formula  symmetry  functional  result
La2Pd6GaB  Pmmn  r2SCAN  bare intraband plasma frequency ħω_p 2.82 eV; lowest bare plasma energy over all polarisations 2.69 eV; lowest-energy plasmon 10.92 eV; localised surface plasmon Q factor (−ε_1/ε_2) for 633 nm light 0.02; α_s (opaque sample) 45 %; fraction of daylight transmitted by a 10-nm-thick film 31 %
Ac4B4Br5  No. 12  r2SCAN+rVV10  bare intraband plasma frequency ħω_p 1.71 eV; lowest bare plasma energy over all polarisations 0.04 eV; lowest-energy plasmon 1.84 eV; onset of interband transitions 0.43 eV; transparency window width above the plasmon energy 0.00 eV; α_s (opaque sample) 69 %
LaIn2  P6/mmm  r2SCAN  bare intraband plasma frequency ħω_p 4.13 eV; lowest bare plasma energy over all polarisations 3.79 eV; lowest-energy plasmon 12.36 eV; localised surface plasmon Q factor (−ε_1/ε_2) for 633 nm light 0.25; α_s (opaque sample) 42 %; fraction of daylight transmitted by a 10-nm-thick film 27 %
NiSc4Si8  No. 25  r2SCAN  bare intraband plasma frequency ħω_p 4.20 eV; lowest bare plasma energy over all polarisations 2.07 eV; lowest-energy plasmon 17.25 eV; α_s (opaque sample) 43 %; fraction of daylight transmitted by a 10-nm-thick film 22 %; width of the photon-energy range with hyperbolic dispersion 0.00 eV
Hf2Sc3Zr  No. 11  r2SCAN  bare intraband plasma frequency ħω_p 2.82 eV; lowest bare plasma energy over all polarisations 2.59 eV; lowest-energy plasmon 14.92 eV; α_s (opaque sample) 44 %; fraction of daylight transmitted by a 10-nm-thick film 20 %; width of the photon-energy range with hyperbolic dispersion 0.00 eV
AlAuCu6  No. 187  r2SCAN  bare intraband plasma frequency ħω_p 6.85 eV; lowest bare plasma energy over all polarisations 6.41 eV; lowest-energy plasmon 11.37 eV; localised surface plasmon Q factor (−ε_1/ε_2) for 633 nm light 1.5; α_s (opaque sample) 23 %; fraction of daylight transmitted by a 10-nm-thick film 34 %
C2GeV4  No. 166  r2SCAN  bare intraband plasma frequency ħω_p 3.43 eV; lowest bare plasma energy over all polarisations 3.03 eV; lowest-energy plasmon 19.69 eV; localised surface plasmon Q factor (−ε_1/ε_2) for 633 nm light 0.04; α_s (opaque sample) 42 %; fraction of daylight transmitted by a 10-nm-thick film 19 %
In2PtRh  No. 123  r2SCAN  bare intraband plasma frequency ħω_p 6.35 eV; lowest bare plasma energy over all polarisations 5.25 eV; lowest-energy plasmon 14.33 eV; α_s (opaque sample) 43 %; fraction of daylight transmitted by a 10-nm-thick film 34 %; width of the photon-energy range with hyperbolic dispersion 0.00 eV
Au3La4Pt  No. 25  r2SCAN  bare intraband plasma frequency ħω_p 4.17 eV; lowest bare plasma energy over all polarisations 3.82 eV; lowest-energy plasmon 11.86 eV; localised surface plasmon Q factor (−ε_1/ε_2) for 633 nm light 0.64; α_s (opaque sample) 40 %; fraction of daylight transmitted by a 10-nm-thick film 44 %
Ba2Pt6GeB  R-3m  r2SCAN  bare intraband plasma frequency ħω_p 3.10 eV; lowest bare plasma energy over all polarisations 1.67 eV; lowest-energy plasmon 12.41 eV; α_s (opaque sample) 43 %; fraction of daylight transmitted by a 10-nm-thick film 26 %; width of the photon-energy range with hyperbolic dispersion 0.00 eV
Hf2Ir5Sn  No. 55  r2SCAN  bare intraband plasma frequency ħω_p 2.57 eV; lowest bare plasma energy over all polarisations 1.85 eV; lowest-energy plasmon 14.32 eV; α_s (opaque sample) 46 %; fraction of daylight transmitted by a 10-nm-thick film 16 %; width of the photon-energy range with hyperbolic dispersion 0.00 eV
Al12La4Ni  No. 229  r2SCAN  bare intraband plasma frequency ħω_p 3.01 eV; lowest-energy plasmon 14.00 eV; localised surface plasmon Q factor (−ε_1/ε_2) for 633 nm light 0.09; α_s (opaque sample) 37 %; fraction of daylight transmitted by a 10-nm-thick film 16 %; avg. Im ε_inter for λ from 800 to 2500 nm 45
In6La5Sc  No. 71  r2SCAN  bare intraband plasma frequency ħω_p 2.64 eV; lowest bare plasma energy over all polarisations 2.23 eV; lowest-energy plasmon 11.72 eV; localised surface plasmon Q factor (−ε_1/ε_2) for 633 nm light 0.11; α_s (opaque sample) 40 %; fraction of daylight transmitted by a 10-nm-thick film 21 %
ScPtAg  Cmcm  r2SCAN  bare intraband plasma frequency ħω_p 4.51 eV; lowest bare plasma energy over all polarisations 2.84 eV; lowest-energy plasmon 11.25 eV; localised surface plasmon Q factor (−ε_1/ε_2) for 633 nm light 0.12; α_s (opaque sample) 45 %; fraction of daylight transmitted by a 10-nm-thick film 30 %
Cr3W  No. 225  r2SCAN  bare intraband plasma frequency ħω_p 3.28 eV; lowest-energy plasmon 10.90 eV; α_s (opaque sample) 44 %; fraction of daylight transmitted by a 10-nm-thick film 11 %; avg. Im ε_inter for λ from 800 to 2500 nm 17
Pd14TaZr  No. 123  r2SCAN  bare intraband plasma frequency ħω_p 4.17 eV; lowest bare plasma energy over all polarisations 3.56 eV; lowest-energy plasmon 8.63 eV; localised surface plasmon Q factor (−ε_1/ε_2) for 633 nm light 0.03; α_s (opaque sample) 38 %; fraction of daylight transmitted by a 10-nm-thick film 15 %
Os3Pu2Si  No. 166  r2SCAN  bare intraband plasma frequency ħω_p 3.48 eV; lowest bare plasma energy over all polarisations 3.16 eV; lowest-energy plasmon 17.65 eV; localised surface plasmon Q factor (−ε_1/ε_2) for 633 nm light 0.21; α_s (opaque sample) 36 %; fraction of daylight transmitted by a 10-nm-thick film 18 %
V3C2  R-3c  r2SCAN  bare intraband plasma frequency ħω_p 3.63 eV; lowest bare plasma energy over all polarisations 2.85 eV; lowest-energy plasmon 12.88 eV; localised surface plasmon Q factor (−ε_1/ε_2) for 633 nm light 0.02; α_s (opaque sample) 41 %; fraction of daylight transmitted by a 10-nm-thick film 21 %
BaPd3Sn2  No. 183  r2SCAN  bare intraband plasma frequency ħω_p 3.77 eV; lowest bare plasma energy over all polarisations 3.02 eV; lowest-energy plasmon 10.78 eV; localised surface plasmon Q factor (−ε_1/ε_2) for 633 nm light 0.20; α_s (opaque sample) 46 %; fraction of daylight transmitted by a 10-nm-thick film 35 %
Nb3GeC  Cmcm  r2SCAN  bare intraband plasma frequency ħω_p 3.51 eV; lowest bare plasma energy over all polarisations 2.79 eV; lowest-energy plasmon 20.58 eV; α_s (opaque sample) 42 %; fraction of daylight transmitted by a 10-nm-thick film 21 %; width of the photon-energy range with hyperbolic dispersion 0.00 eV
RuSc2Si2  No. 12  r2SCAN  bare intraband plasma frequency ħω_p 2.03 eV; lowest bare plasma energy over all polarisations 1.62 eV; lowest-energy plasmon 17.95 eV; α_s (opaque sample) 49 %; fraction of daylight transmitted by a 10-nm-thick film 28 %; width of the photon-energy range with hyperbolic dispersion 0.00 eV
C3N4OTi8  No. 166  r2SCAN  bare intraband plasma frequency ħω_p 5.11 eV; lowest bare plasma energy over all polarisations 4.91 eV; lowest-energy plasmon 12.29 eV; localised surface plasmon Q factor (−ε_1/ε_2) for 633 nm light 0.40; α_s (opaque sample) 41 %; fraction of daylight transmitted by a 10-nm-thick film 53 %
MgMoSc2  No. 47  r2SCAN  bare intraband plasma frequency ħω_p 3.77 eV; lowest bare plasma energy over all polarisations 3.35 eV; lowest-energy plasmon 12.46 eV; α_s (opaque sample) 41 %; fraction of daylight transmitted by a 10-nm-thick film 26 %; width of the photon-energy range with hyperbolic dispersion 0.00 eV
Mg3Y  No. 221  r2SCAN  bare intraband plasma frequency ħω_p 3.48 eV; lowest-energy plasmon 11.29 eV; localised surface plasmon Q factor (−ε_1/ε_2) for 633 nm light 0.53; α_s (opaque sample) 38 %; fraction of daylight transmitted by a 10-nm-thick film 41 %; avg. Im ε_inter for λ from 800 to 2500 nm 38